Simulation summary

Y2Pd4CuAs3 (P-4m2) | DFT-r2SCAN | interband ε2 (0.5 eV) 62 | interband ε2 (0.75 eV) 44 | interband ε2 (1 eV) 28 | interband ε2 (1.25 eV) 20 | interband ε2 (1.5 eV) 18 | interband ε2 (2 eV) 13
SrMgCu2Ga2 (P-3m1) | DFT-r2SCAN | interband ε2 (3 eV) 12 | interband ε2 (5 eV) 5.7
NbV2Pt (P42/mmc) | DFT-r2SCAN | interband ε2 (3 eV) 17 | interband ε2 (5 eV) 10
TiV2Mo3B4 (Amm2) | DFT-r2SCAN | interband ε2 (3 eV) 20 | interband ε2 (5 eV) 14
BaGa2Sn6 (P4/mmm) | DFT-r2SCAN | interband ε2 (0.5 eV) 123 | interband ε2 (0.75 eV) 107 | interband ε2 (1 eV) 66 | interband ε2 (1.25 eV) 57 | interband ε2 (1.5 eV) 48 | interband ε2 (2 eV) 37
Ru2P (Pnma) | DFT-r2SCAN | interband ε2 (0.5 eV) 60 | interband ε2 (0.75 eV) 48 | interband ε2 (1 eV) 41 | interband ε2 (1.25 eV) 28 | interband ε2 (1.5 eV) 31 | interband ε2 (2 eV) 31
La5As4Te (Immm) | r²SCAN+rVV10 | interband ε2 (0.5 eV) 3.0 | interband ε2 (0.75 eV) 0.73 | interband ε2 (1 eV) 0.31 | interband ε2 (1.25 eV) 0.29 | interband ε2 (1.5 eV) 2.0 | interband ε2 (2 eV) 7.9
Cu2O (P21/m) | DFT-r2SCAN | interband ε2 (3 eV) 8.6 | interband ε2 (5 eV) 4.4
Sc2Rh4Pt2B (I4/mmm) | DFT-r2SCAN | interband ε2 (0.5 eV) 57 | interband ε2 (0.75 eV) 43 | interband ε2 (1 eV) 26 | interband ε2 (1.25 eV) 17 | interband ε2 (1.5 eV) 17 | interband ε2 (2 eV) 28
Pd6BiSb (Pmma) | DFT-r2SCAN | interband ε2 (3 eV) 11 | interband ε2 (5 eV) 7.1
HfNbZn4 (F-43m) | DFT-r2SCAN | interband ε2 (0.5 eV) 70 | interband ε2 (0.75 eV) 45 | interband ε2 (1 eV) 44 | interband ε2 (1.25 eV) 29 | interband ε2 (1.5 eV) 28 | interband ε2 (2 eV) 18
Y3CuGa3Ge2 (P-62m) | DFT-r2SCAN | interband ε2 (3 eV) 19 | interband ε2 (5 eV) 6.9
Ba2MgAgAu (P4/nmm) | DFT-r2SCAN | interband ε2 (3 eV) 1.7 | interband ε2 (5 eV) 4.0
La5PdAu2 (Pbam) | DFT-r2SCAN | interband ε2 (0.5 eV) 113 | interband ε2 (0.75 eV) 65 | interband ε2 (1 eV) 41 | interband ε2 (1.25 eV) 28 | interband ε2 (1.5 eV) 24 | interband ε2 (2 eV) 15
BaPb (Cmcm) | DFT-r2SCAN | interband ε2 (3 eV) 12 | interband ε2 (5 eV) 4.4
Pd5CuZn2 (Pbam) | DFT-r2SCAN | interband ε2 (0.5 eV) 78 | interband ε2 (0.75 eV) 75 | interband ε2 (1 eV) 46 | interband ε2 (1.25 eV) 29 | interband ε2 (1.5 eV) 25 | interband ε2 (2 eV) 17
YRuPdSi2 (I-4m2) | DFT-r2SCAN | interband ε2 (3 eV) 9.0 | interband ε2 (5 eV) 7.0
BaPt2Bi2 (I4/mmm) | r²SCAN+rVV10 | interband ε2 (0.5 eV) 83 | interband ε2 (0.75 eV) 53 | interband ε2 (1 eV) 28 | interband ε2 (1.25 eV) 20 | interband ε2 (1.5 eV) 14 | interband ε2 (2 eV) 10
Sr2CoScO6 (C2/m) | r²SCAN+U | interband ε2 (0.5 eV) 3.3 | interband ε2 (0.75 eV) 2.1 | interband ε2 (1 eV) 3.4 | interband ε2 (1.25 eV) 4.2 | interband ε2 (1.5 eV) 3.8 | interband ε2 (2 eV) 5.4
Mn6ZnGe6 (P6/mmm) | DFT-r2SCAN | interband ε2 (0.5 eV) 56 | interband ε2 (0.75 eV) 33 | interband ε2 (1 eV) 27 | interband ε2 (1.25 eV) 22 | interband ε2 (1.5 eV) 20 | interband ε2 (2 eV) 25
Ca4Pd2Au5 (P2/m) | DFT-r2SCAN | interband ε2 (3 eV) 6.2 | interband ε2 (5 eV) 5.2
Au7Ga5 (P-1) | DFT-r2SCAN | interband ε2 (3 eV) 12 | interband ε2 (5 eV) 5.2
Bi2SbTe3 (P-3m1) | r²SCAN+rVV10 | interband ε2 (0.5 eV) 15 | interband ε2 (0.75 eV) 13 | interband ε2 (1 eV) 15 | interband ε2 (1.25 eV) 21 | interband ε2 (1.5 eV) 32 | interband ε2 (2 eV) 59
La2Zn (Cmcm) | DFT-r2SCAN | interband ε2 (0.5 eV) 85 | interband ε2 (0.75 eV) 60 | interband ε2 (1 eV) 39 | interband ε2 (1.25 eV) 38 | interband ε2 (1.5 eV) 35 | interband ε2 (2 eV) 23
Y2HfCo (Pnma) | DFT-r2SCAN | interband ε2 (0.5 eV) 65 | interband ε2 (0.75 eV) 37 | interband ε2 (1 eV) 35 | interband ε2 (1.25 eV) 28 | interband ε2 (1.5 eV) 25 | interband ε2 (2 eV) 19
RuIrO4 (I41md) | DFT-r2SCAN | interband ε2 (3 eV) 3.9 | interband ε2 (5 eV) 5.5
MgNi4In (F-43m) | DFT-r2SCAN | interband ε2 (0.5 eV) 91 | interband ε2 (0.75 eV) 48 | interband ε2 (1 eV) 44 | interband ε2 (1.25 eV) 30 | interband ε2 (1.5 eV) 25 | interband ε2 (2 eV) 15
Sr4Ag2O (I4/mmm) | DFT-r2SCAN | interband ε2 (3 eV) 3.9 | interband ε2 (5 eV) 2.0
Cu8Au4Ga (Pmm2) | DFT-r2SCAN | interband ε2 (3 eV) 8.5 | interband ε2 (5 eV) 5.2
TiNbAs (Pnma) | DFT-r2SCAN | interband ε2 (0.5 eV) 63 | interband ε2 (0.75 eV) 44 | interband ε2 (1 eV) 35 | interband ε2 (1.25 eV) 28 | interband ε2 (1.5 eV) 29 | interband ε2 (2 eV) 25
Ca3La3Ge4 (Amm2) | DFT-r2SCAN | interband ε2 (0.5 eV) 14 | interband ε2 (0.75 eV) 8.5 | interband ε2 (1 eV) 11 | interband ε2 (1.25 eV) 15 | interband ε2 (1.5 eV) 19 | interband ε2 (2 eV) 18
Sc3SiTe2 (C2/m) | DFT-r2SCAN | interband ε2 (3 eV) 10 | interband ε2 (5 eV) 7.8